DFT results

[ωB97M-V/SMD//B3LYP-D4] first saddle point on the reaction path for Ge–Si bond breaking by water with NH3 assistance in the water-solvated SiGe model cluster GeH(SiH3)(OH)-SiH3, 3 further explicit waters, etchant at 1 mol/L, associative path; at this point: Ge-O forms and H transfer: Ge-Si Wiberg bond order (bond to the leaving group) = 0.97, q_IAO(central Ge) = 0.47 e, charge of the departing Si atom in the intrinsic atomic orbital basis = 0.41 e, WBI of the forming Ge–O bond = 0.18